Simulation summary

AlS in P2/m | r2SCAN | calculated band gap: 2.13 eV